compound; space group; functional; result
HfAgIn; No. 63; r²SCAN; E_form -0.1 eV atom⁻¹
ScVP; No. 129; r²SCAN; "avg. Bader charge (Sc) 1.41 e; avg. Bader charge (V) 0.64 e; avg. Bader charge (P) -2.05 e"
Sr2Zn2In; No. 15; r²SCAN; "real part of the dielectric function at 633 nm -11; Im(ε) at 633 nm 13"
Cu2PS4; No. 121; r²SCAN; "main component Vzz of the EFG tensor at Cu -1.81 ×10²¹ V/m²; ηQ(Cu) 0.00; magnitude of the Cu quadrupole coupling constant 9.61 MHz; highest-frequency Cu NQR line 4.80 MHz; main component Vzz of the EFG tensor at P -0.03 ×10²¹ V/m²; main component Vzz of the EFG tensor at S 16.3 ×10²¹ V/m²"
EuLu2F8; No. 12; r2SCAN shifted to the HSE06 gap; "lowest photon energy with direct absorption coefficient α_dir ≥ 1 μm⁻¹ 4.58 eV; calculated onset energy in excess of the band gap Eg 0.59 eV; lowest photon energy with direct absorption coefficient α_dir ≥ 10 μm⁻¹ 6.68 eV; direct optical absorption coefficient α at λ = 589 nm 0.00 per μm; theoretical maximum power conversion efficiency of a 0.5 μm thick solar cell from direct absorption 0.0 %"
Ba3NiC4; No. 12; r²SCAN; "5d-projected local density of states at the Fermi level per eV per barium atom 0.66; 3d-projected local density of states at the Fermi level per eV per nickel atom 0.13; 2p-projected local density of states at the Fermi level per eV per carbon atom 0.22"
TlPdGaF6; P312; r²SCAN; energy separation to the next valence band of the same spin 0.02 eV
Y4ScSe7; No. 8; r2SCAN+rVV10; E_form -2.1 eV atom⁻¹
NiPa2O6; No. 58; r2SCAN+U shifted to the HSE06 gap; "refractive index n (λ → ∞) 2.03; high-frequency dielectric constant 4.14; real part of the complex refractive index at 589 nm 2.08; long-wavelength birefringence 0.049; double refraction for 589 nm light 0.053; νd 30"
B20 CrSi; -; r²SCAN; "Im ε_inter at ħω = 3 eV 16; Im ε_inter at ħω = 5 eV 12"
Ba2Ag3Zn4Sn; No. 115; r²SCAN; "volume-normalised absorption cross-section of a small spherical particle in water over 400–700 nm 23 μm²/μm³; volume-normalised absorption cross-section of a small spherical particle in water over 700–1350 nm 4.7 μm²/μm³"
Zn2MnSiO4(OH)2; P21/c; r2SCAN+U shifted to the HSE06 gap; "lowest photon energy with direct absorption coefficient α_dir ≥ 1 μm⁻¹ 4.35 eV; calculated onset energy in excess of the band gap Eg 1.54 eV; lowest photon energy with direct absorption coefficient α_dir ≥ 10 μm⁻¹ 5.80 eV; direct optical absorption coefficient α at λ = 589 nm 0.00 per μm; theoretical maximum power conversion efficiency of a 0.5 μm thick solar cell from direct absorption 1.0 %"
NbVO5; P21/c; r²SCAN; E_form -2.7 eV atom⁻¹
Cu5Zn; No. 38; r²SCAN; atomic volume 12 Å³/atom
RbKRhCl6; P312; r2SCAN+rVV10; "me* (DOS) 6.6 m_e; Nc at 300 K 4.2e+20 cm⁻³; energy offset of the next same-spin conduction band 1.80 eV; hole effective mass mh* 11 m_e; m*_DOS,h 10 m_e; valence-band effective DOS at 300 K 7.9e+20 cm⁻³"
Cs3KTh2S6; No. 12; r2SCAN+rVV10; "effective hole mass parallel to b 1.0 m_e; effective mass of holes in the c direction 2.8 m_e"
LaYSc2; No. 38; r²SCAN; "average Bader volume per La atom 34.8 Å³; average Bader volume per Y atom 26.6 Å³; average Bader volume per Sc atom 29.3 Å³"
Na2PbF4; Fd-3m; HSE06; "calculated direct band gap 5.48 eV; calculated fundamental gap including spin–orbit effects 5.06 eV; calculated direct band gap with SOC 5.10 eV"
CaRu2GeAs; No. 107; r²SCAN; "bare conduction-electron plasma energy Ep 3.72 eV; minimum unscreened ħω_p over polarizations 3.51 eV; lowest volume plasmon energy Ep 17.38 eV; solar energy absorption of an opaque layer 54 %; visible light transmission (VLT) through a 10 nm film 31 %; hyperbolic window width 0.00 eV"
Sn2SCl2; No. 11; r2SCAN+rVV10; E_form -0.9 eV atom⁻¹
Ni6Cu5Sb; No. 10; r²SCAN; atomic volume 12 Å³/atom
RbAgMnSe2; No. 67; r2SCAN+rVV10; "main component Vzz of the EFG tensor at Rb 1.19 ×10²¹ V/m²; ηQ(Rb) 0.01; magnitude of the Rb quadrupole coupling constant 3.84 MHz; highest-frequency Rb NQR line 1.92 MHz; main component Vzz of the EFG tensor at Ag -19.2 ×10²¹ V/m²; ηQ(Ag) 0.38"
Sr3AlP3; No. 64; r2SCAN+rVV10; "nearest-neighbour bond length d(Al–P) 2.39 angstrom; nearest-neighbour bond length d(Sr–P) 3.04 angstrom"
Ag6Zn6Ga; No. 191; r²SCAN; "silver 4d occupation number per atom 9.9; occupied Ag 4d band centre relative to EF -5.12 eV; zinc 3d occupation number per atom 10; occupied Zn 3d band centre relative to EF -7.84 eV; gallium 4s occupation number per atom 1.7; occupied Ga 4s band centre relative to EF -5.33 eV"